Calculations on the (11-20) surface of Nb2SC MAX phase (P63/mmc) (6.5 Å film) with DFT (r2SCAN) yield a surface energy of 2.07 J/m2.
Calculations on the (100) surface of GdIr2Si2 (I4/mmm) (8.1 Å film) with DFT (r2SCAN) (remark: not the ground state) yield a work function of 4.42 eV.